At the DFT (LDA) level, triclinic FeTeCl$_{7}$ (P1) (at a pressure of 4 GPa) shows a largest local spin magnetic moment μ$_{spin}$ of 3.561 μB.

At the DFT-PBEsol level, tetragonal Ni$_{4}$PtFeMn$_{4}$ (P4mm) shows a DOS within ~0.2 eV of E$_{F}$ of 0.897 states/eV per atom, a DOS spin polarization near E$_{F}$ of -22.59 %, a Hill shear modulus of 53.33 GPa, an E$_{Hill}$ of 145.0 GPa, a C$_{11}$ of 206.9 GPa and a C$_{12}$ of 187.8 GPa.

According to DFT-r2SCAN, trigonal Hg$_{2}$SrBaSb$_{2}$ (P$\bar{3}$m1) has a ΔH$_{f}$ of -0.8 eV/atom.

According to BLYP, tetragonal Ti$_{8}$Ge (I4/mmm) has a DOS within ~0.2 eV of E$_{F}$ of 1.228 states/eV per atom.

According to r2SCAN+rVV10, orthorhombic AlB$_{2}$N$_{2}$As (Fmm2) has a unit-cell parameter a of 6.090 Å, a cell parameter along the b axis of 9.532 Å, a c of 4.901 Å, a density ρ of 3.538 g/cm^3 and an average nearest-neighbor distance of 1.615 Å.

According to MACE-MPA-0 (machine-learned potential), Cr2FePtNi2 (P4mm) has a lowest Γ-point phonon frequency excluding acoustic modes (imaginary reported as negative) of 84.83 cm-1.

At the LDA (VWN) level, tetragonal Ga$_{4}$Ru$_{2}$TaTi (P4mm) shows a DOS within ~0.2 eV of E$_{F}$ of 0.697 states/eV per atom.

At the PET-MAD-S 1.6 (machine-learned potential) level, Sr2RuAgZn6 (C2/m) (remark: without LO-TO splitting) shows a top zone-centre optical mode of 302 cm-1.

At the DFT-PBEsol level, rock salt USb shows a magnetic moment per atom of 1.3 μ_B/atom.

At the PBEsol+SOC level, NpAu2Ge2 (I4/mmm) (remark: not the ground state) shows a DOS within ~0.2 eV of E$_{F}$ of 1.542 states/eV per atom, a largest local spin magnetic moment μ$_{spin}$ of 3.502 μB and a largest orbital moment magnitude on any atom of 3.835 μB.

According to r2SCAN+rVV10, C5FeO5 (C2/c) has a theoretical band gap of 3.8 eV.

According to evGW0@r2SCAN, NaN3 (R-3m) has a theoretical band gap of 7.9 eV.